formula & space group & system & functional & remark & result \\
\hline
UIn & P4/mmm & - & r²SCAN & doubtful & maximum local spin moment 2.110 Bohr magnetons \\
Sr$_2$UMnO$_6$ & Fm-3m & - & GGA-PBEsol & - & maximum local spin moment 3.313 Bohr magnetons \\
Sr2FeAsO6 & I4/m & spins ferromagnetic & DFT-LDA & - & maximum local spin moment 3.834 Bohr magnetons; median optical transition energy 6.861 eV \\
Mn$_3$HgS$_4$ & Pmm2 & with the lattice vectors of Cd$_3$HgS$_4$ & r²SCAN & - & maximum local spin moment 4.504 Bohr magnetons \\